tetragonal CaCoO$_{2}$ [P-42$_{1}$m]
functional: r2SCAN+U
max. atomic moment: 2.48 μB
μ$_{0M}$: 0.00 T
energy of the lowest non-ferromagnetic order relative to the ferromagnetic state: -78 meV per magnetic atom

Rb2MnO4 [C2/m]
functional: r2SCAN+U
remark: the magnetic order is undecided
max. atomic moment: 0.82 μB
μ$_{0M}$: 0.00 T
energy of the lowest non-ferromagnetic order relative to the ferromagnetic state: -1 meV per magnetic atom